{"formula": "Mg3CdTe4", "sg": "P-43m", "case": "interstitial As, an ordered alloy", "xc": "DD-RSH-CAM", "As–Cd nearest-neighbour bond length for charge +1 [angstrom]": 2.58, "As–Cd nearest-neighbour bond length for charge -1 [angstrom]": 2.57}